Computed values

When non-crystalline In0.5Sn0.28Al0.16Zn0.06O1.61 is calculated with r²SCAN+rVV10 (remark: a learned potential made the glass), the high-frequency relative permittivity (ε∞) is 4.12 and the static relative permittivity is 15.4.

We ran r2SCAN on non-crystalline In0.54Zn0.39Ga0.07Ox (remark: a learned potential made the glass) and found that its static relative permittivity is 15.435.

We ran a learned potential on non-crystalline Si0.5Ta0.39Sc0.11O2.14 and found that its mass per unit volume is 4.332 g cm⁻³, its atomic density is 66.169 atoms/nm³ and its coordination number averaged over all cations is 4.680.

We ran r²SCAN with HSE06's shift on non-crystalline Ti0.7Si0.15Ge0.09La0.06O1.97 (remark: a learned potential made the glass) and found that its theoretical E_Tauc is 4.253 eV and its n at 633 nm is 2.144.

We ran r²SCAN+rVV10 on non-crystalline Ge0.4Te0.27S0.33 (remark: a learned potential made the glass; its conductivities tend to be high) and found that its Cahill-Pohl minimum thermal conductivity at room temperature is 0.33 W/m-K, its Cahill–Pohl κ_min in the high-temperature limit is 0.34 W/m-K, its longitudinal speed of sound is 2.69 km/s and its vT is 1.52 km/s.

When a substitutional Pt impurity at the In site in non-crystalline O-In-Ga-Zn (14.3 at.% In, 14.3 at.% Ga and 14.3 at.% Zn, balance O) (mean over sites, Fermi level at the valence band's top, against fcc Pt and tetragonal In) is calculated with r2SCAN (remark: the same calculation in HSE06 failed its lab check; a learned potential made the glass), the formation energy in charge state +1 is 2.84 eV, the formation energy in charge state 0 is 3.94 eV, the formation energy in charge state -1 is 5.56 eV, the formation energy in charge state -2 is 8.01 eV and the formation energy in charge state -3 is 9.98 eV.

We ran r²SCAN+rVV10 on amorphous Al72Si28 oxide (remark: a learned potential made the glass) and found that its Cahill-Pohl minimum thermal conductivity at room temperature is 1.3 W/m-K, its Cahill–Pohl κ_min in the high-temperature limit is 1.7 W/m-K, its longitudinal speed of sound is 7.36 km/s and its vT is 4.16 km/s.

When amorphous Ti83Ta17 oxide is calculated with r²SCAN+rVV10 (remark: a learned potential made the glass), the isochoric specific heat capacity from harmonic phonons at 100 K is 0.196 J/g·K, the isochoric specific heat capacity from harmonic phonons at 150 K is 0.316 J/g·K, the isochoric specific heat capacity from harmonic phonons at 200 K is 0.412 J/g·K, the isochoric specific heat capacity from harmonic phonons at 250 K is 0.485 J/g·K, the isochoric specific heat capacity from harmonic phonons at room temperature is 0.539 J/g·K and the isochoric specific heat capacity from harmonic phonons at 400 K is 0.609 J/g·K.

We ran r²SCAN+rVV10 on non-crystalline Al0.82La0.18O1.5 (remark: a learned potential made the glass; this method failed its lab check; its conductivities tend to be low) and found that its thermal conductivity (Allen-Feldman, 100 K) is 0.454 W/m-K, its thermal conductivity (Allen-Feldman, 150 K) is 0.698 W/m-K, its thermal conductivity (Allen-Feldman, 200 K) is 0.885 W/m-K, its thermal conductivity (Allen-Feldman, 250 K) is 1.02 W/m-K, its thermal conductivity (Allen-Feldman, 400 K) is 1.25 W/m-K and its thermal conductivity (Allen-Feldman, 500 K) is 1.32 W/m-K.

We ran r²SCAN+rVV10 on non-crystalline Hf0.74Al0.19Si0.07O1.91 (remark: a learned potential made the glass; this method failed its lab check; its conductivities tend to be low) and found that its thermal conductivity (Allen-Feldman, 600 K) is 0.991 W/m-K.

When amorphous Mo57N24Zn19 is calculated with r2SCAN (remark: a learned potential made the glass; this method failed its lab check), the total thermal conductivity at room temperature is 4.44 W/m-K, the κe at room temperature is 3.76 W/m-K and the lattice thermal conductivity at room temperature is 0.68 W/m-K.

We ran r²SCAN+rVV10 on non-crystalline La2O3–Nb2O5–B2O3–SiO2–MgO (6.6 mol% La2O3, 3.5 mol% Nb2O5, 19.4 mol% B2O3, 8.1 mol% SiO2, 62.4 mol% MgO) (remark: a learned potential made the glass) and found that its isochoric specific heat capacity from harmonic phonons at 500 K is 0.838 J/g·K and its isochoric specific heat capacity from harmonic phonons at 600 K is 0.882 J/g·K.